Computed values

Calculations on an oxygen divacancy in zircon-type ZrSiO4 (charge -2, atom: Zr with 5 O at 2.14 to 2.52 Å and 1 Si at 2.69 Å, 1.7 Å from the defect) with r2SCAN ΔSCF (remark: such values missed their lab check, which had only other elements; less sure, as charge may have moved towards the hole) yield a change in zirconium 3d binding energy from its perfect-crystal value of -3.33 eV and a final-state contribution to the Zr 3d core-level shift relative to the perfect crystal of -1.12 eV. With r2SCAN ΔSCF on HSE06 geometries, we obtain for a Zr atom (bonded to 6 O at 2.07 to 2.28 Å; 2.2 Å from the defect's centre; 4.0 Å into the orthorhombic Hf0.5Zr0.5O2 from the interface) at an O vacancy (charge +1; spin moment 1 μB; 4.5 Å into the orthorhombic Hf0.5Zr0.5O2 from the interface) in a stack of orthorhombic Hf0.5Zr0.5O2(100) film on an amorphous SiO2 substrate (remark: atoms' shifts narrowly missed their lab check; one small model of the interface; the alloy is an ordered stand-in; the mean of any spin-split line; includes a move of the unpaired electrons, which photoemission may not show) a Zr 3d binding energy shift with respect to the same atom without the defect of -0.61 eV. Calculations on a complex of Hf-site Sr and O-site F in ordered Hf0.5Zr0.5O2 (Pc) (polar orthorhombic phase, Hf and Zr in alternate (001) planes, charge -1, on the O site with 2 Hf at 2.04 to 2.13 Å and 1 Zr at 2.17 Å, atom: Zr with 6 O at 2.03 to 2.32 Å and 1 F at 2.15 Å, 2.1 Å from the defect) with HSE06 ΔSCF on r2SCAN geometries (remark: such values missed their lab check, which had only other elements) yield a change in zirconium 3d binding energy from its perfect-crystal value of 0.02 eV. Calculations on a Zr atom (bonded to 1 H at 1.97 Å and 6 O at 2.04 to 2.25 Å; bonded to the added H; 2.9 Å into the amorphous ZrO2 from the interface) at interstitial H (charge -1; 2.0 Å into the amorphous ZrO2 from the interface) in a stack of amorphous ZrO2 on an amorphous Al2O3 substrate with r2SCAN ΔSCF on HSE06 geometries (remark: atoms' shifts narrowly missed their lab check; one small model of the interface) yield a Zr 3d XPS peak shift toward higher binding energy from the average position inside the amorphous ZrO2 before the defect is introduced of -0.49 eV. Calculations on a complex of an interstitial H atom and Zr-site Sr in monoclinic ZrO2 (P21/c) (charge -1, atom: Zr with 7 O at 2.13 to 2.19 Å and 1 H at 2.31 Å, 2.3 Å from the defect) with PBEsol ΔSCF on r2SCAN geometries (remark: such values missed their lab check, which had only other elements) yield a change in zirconium 3d binding energy from its perfect-crystal value of 0.00 eV.